Crystal	Symmetry	Case	Theory	Remark	Sharvin conductance at a Fermi-level offset of -0.2 eV [G₀]	Sharvin conductance at a Fermi-level offset of -0.1 eV [G₀]	Sharvin conductance at a Fermi-level offset of +0.1 eV [G₀]	Sharvin conductance at a Fermi-level offset of +0.2 eV [G₀]
PdSi	Pnma	free-standing 0.61 nm diameter [001] nanowire, 12 atoms per repeat, as Pd6Si6, 300 K, current along the wire	PBEsol on rescaled r2SCAN geometries	not checked against measurements	2.01	1.18	1.09	1.01